DFT results

Compound, Space group, Method, Result
Al₄Y₅Ca₃, P4/mmm, r²SCAN, ω_max(Γ) without LO-TO splitting 235 cm⁻¹; lowest optical phonon frequency 43 cm⁻¹; ν(Ca) for oscillation in unison with its own images 99 cm⁻¹
TiScB₄, P6/mmm, r²SCAN, ω_max(Γ) without LO-TO splitting 860 cm⁻¹; lowest optical phonon frequency 282 cm⁻¹; root-mean-square vibrational frequency 532 cm⁻¹
reedmergnerite (NaSi₃BO₈), -, r²SCAN, ω_max(Γ) without LO-TO splitting 1176 cm⁻¹; wavenumber of the most intense Raman band above 50 cm⁻¹ 579 cm⁻¹; scattering efficiency S of the strongest band at Raman shifts above 50 cm⁻¹ 11.5 10⁻⁹ per cm and steradian; total Raman efficiency S_tot for shifts above 50 cm⁻¹ without LO lines 68.8 10⁻⁹ per cm and steradian; area of the strongest Raman peak normalized to the total area above 50 cm⁻¹ (LO phonons omitted) 17 %
ZnIBr, I212121, r²SCAN+rVV10, ω_max(Γ) without LO-TO splitting 211 cm⁻¹; phonon frequency ω of the strongest Raman-active mode with 120 < ω < 400 cm⁻¹ 125 cm⁻¹; scattering efficiency S of the strongest band at Raman shifts from 120 to 400 cm⁻¹ 457.6 10⁻⁹ per cm and steradian; total Raman scattering efficiency in the 120–400 cm⁻¹ range (excluding LO modes) 498.0 10⁻⁹ per cm and steradian; Raman area ratio A_peak/A_total (strongest peak within 120–400 cm⁻¹ over full spectrum) 48 %
InSbCl6, R3, r²SCAN+rVV10, ω_max(Γ) without LO-TO splitting 272 cm⁻¹; phonon frequency ω of the strongest Raman-active mode with 120 < ω < 400 cm⁻¹ 250 cm⁻¹; scattering efficiency S of the strongest band at Raman shifts from 120 to 400 cm⁻¹ 302.5 10⁻⁹ per cm and steradian; total Raman scattering efficiency in the 120–400 cm⁻¹ range (excluding LO modes) 702.5 10⁻⁹ per cm and steradian; integrated intensity of the strongest Raman peak between 120 and 400 cm⁻¹ relative to the total above 50 cm⁻¹ (LO modes excluded) 31 %
barium diazenide, C2/c, r²SCAN, ω_max(Γ) without LO-TO splitting 1609 cm⁻¹; lowest optical phonon frequency 88 cm⁻¹; root-mean-square vibrational frequency 562 cm⁻¹
RaBaNi2O6, P-6m2, r²SCAN+U, ω_max(Γ) without LO-TO splitting 643 cm⁻¹; scattering efficiency S of the strongest band at Raman shifts above 50 cm⁻¹ 1127.1 10⁻⁹ per cm and steradian; total Raman efficiency S_tot for shifts above 50 cm⁻¹ without LO lines 3355.7 10⁻⁹ per cm and steradian; area of the strongest Raman peak normalized to the total area above 50 cm⁻¹ (LO phonons omitted) 34 %
NiLaBN, P4/nmm, r²SCAN, ω_max(Γ) without LO-TO splitting 988 cm⁻¹; lowest optical phonon frequency 119 cm⁻¹; root-mean-square vibrational frequency 393 cm⁻¹
LaTh4Ni4, Immm, r²SCAN, ω_max(Γ) without LO-TO splitting 168 cm⁻¹; lowest optical phonon frequency 22 cm⁻¹; ν(La) for oscillation in unison with its own images 56 cm⁻¹
PbBaCl₂F₂, P4mm, r²SCAN+rVV10, ω_max(Γ) without LO-TO splitting 296 cm⁻¹; phonon frequency ω of the strongest Raman-active mode with 120 < ω < 400 cm⁻¹ 169 cm⁻¹; scattering efficiency S of the strongest band at Raman shifts from 120 to 400 cm⁻¹ 57.4 10⁻⁹ per cm and steradian; total Raman scattering efficiency in the 120–400 cm⁻¹ range (excluding LO modes) 151.2 10⁻⁹ per cm and steradian; Raman area ratio A_peak/A_total (strongest peak within 120–400 cm⁻¹ over full spectrum) 28 %
caesium tetrafluoroargentate(III), I4/mcm, r²SCAN+rVV10, ω_max(Γ) without LO-TO splitting 594 cm⁻¹
Hg₂LaSi₂, I4/mmm, r²SCAN, ω_max(Γ) without LO-TO splitting 227 cm⁻¹; lowest optical phonon frequency -16 cm⁻¹
Ag₂RbP₄, I4/mmm, r²SCAN, ω_max(Γ) without LO-TO splitting 489 cm⁻¹; lowest optical phonon frequency 61 cm⁻¹; ν(Rb) for oscillation in unison with its own images 66 cm⁻¹
Sn₄In₂ScTh, P4/mmm, r²SCAN+rVV10, ω_max(Γ) without LO-TO splitting 167 cm⁻¹; lowest optical phonon frequency 59 cm⁻¹; ν(Sc) for oscillation in unison with its own images 130 cm⁻¹
BaSn5, P6/mmm, r²SCAN, ω_max(Γ) without LO-TO splitting 138 cm⁻¹; lowest optical phonon frequency 28 cm⁻¹; ν(Ba) for oscillation in unison with its own images 72 cm⁻¹
GaCsSe₂, C2/c, r²SCAN, ω_max(Γ) without LO-TO splitting 288 cm⁻¹; phonon frequency ω of the strongest Raman-active mode with 120 < ω < 400 cm⁻¹ 204 cm⁻¹; scattering efficiency S of the strongest band at Raman shifts from 120 to 400 cm⁻¹ 618.0 10⁻⁹ per cm and steradian; total Raman scattering efficiency in the 120–400 cm⁻¹ range (excluding LO modes) 812.6 10⁻⁹ per cm and steradian; Raman area ratio A_peak/A_total (strongest peak within 120–400 cm⁻¹ over full spectrum) 45 %
theta-tantalum(III) nitride, -, r²SCAN, ω_max(Γ) without LO-TO splitting 548 cm⁻¹; lowest optical phonon frequency 530 cm⁻¹; root-mean-square vibrational frequency 379 cm⁻¹
ThNiSi2, Cmcm, r²SCAN, ω_max(Γ) without LO-TO splitting 380 cm⁻¹; lowest optical phonon frequency 86 cm⁻¹; root-mean-square vibrational frequency 233 cm⁻¹
SnTa₃H₂, R32, r²SCAN, ω_max(Γ) without LO-TO splitting 1535 cm⁻¹; lowest optical phonon frequency 86 cm⁻¹; ν(H) for oscillation in unison with its own images 1277 cm⁻¹
Mg3SbN, Pm-3m, r²SCAN+rVV10, ω_max(Γ) without LO-TO splitting 465 cm⁻¹; strongest IR peak wavenumber 465 cm⁻¹; strength of the most intense infrared absorption line normalised to the summed strength of all lines 56 %; maximum IR mode intensity 2874 km/mol per formula unit; total IR intensity per unit volume 62.76 km/mol per Å³
K₂BrClF₂, I4mm, r²SCAN+rVV10, ω_max(Γ) without LO-TO splitting 345 cm⁻¹; phonon frequency ω of the strongest Raman-active mode with 120 < ω < 400 cm⁻¹ 345 cm⁻¹; scattering efficiency S of the strongest band at Raman shifts from 120 to 400 cm⁻¹ 741.8 10⁻⁹ per cm and steradian; total Raman scattering efficiency in the 120–400 cm⁻¹ range (excluding LO modes) 1036.4 10⁻⁹ per cm and steradian; Raman area ratio A_peak/A_total (strongest peak within 120–400 cm⁻¹ over full spectrum) 61 %
SbAsO₄, P2₁/m, r²SCAN, ω_max(Γ) without LO-TO splitting 896 cm⁻¹; phonon frequency ω of the strongest Raman-active mode with 700 < ω < 1400 cm⁻¹ 882 cm⁻¹; scattering efficiency S of the strongest band at Raman shifts from 700 to 1400 cm⁻¹ 734.2 10⁻⁹ per cm and steradian; total Raman scattering efficiency in the 700–1400 cm⁻¹ range (excluding LO modes) 830.9 10⁻⁹ per cm and steradian; Raman area ratio A_peak/A_total (strongest peak within 700–1400 cm⁻¹ over full spectrum) 41 %
NaBCl₄, I-4, r²SCAN, ω_max(Γ) without LO-TO splitting 656 cm⁻¹
TiLi₂K₂Se₄, Ibam, r²SCAN, ω_max(Γ) without LO-TO splitting 407 cm⁻¹; Raman shift of the most intense peak 222 cm⁻¹; scattering efficiency S of the strongest band at Raman shifts above 50 cm⁻¹ 599.6 10⁻⁹ per cm and steradian; total Raman efficiency S_tot for shifts above 50 cm⁻¹ without LO lines 1523.6 10⁻⁹ per cm and steradian; area of the strongest Raman peak normalized to the total area above 50 cm⁻¹ (LO phonons omitted) 39 %